Task: estimate the HSE06 on r2SCAN geometries result for an O atom (bonded to 1 Ga and 2 Zn; 3.68 Å from the defect) at an O vacancy (charge +2; the missing O was bonded to 2 Ga and 1 Zn; nearest metals Ga at 2.3 Å, Zn at 2.6 Å, Ga at 3.0 Å, Ga at 3.4 Å and Zn at 3.4 Å) in InGaZnO4 in the amorphous state (remark: such values missed their lab check; a learned potential made the glass).
Answer: ¹⁷O C_Q 5.66 MHz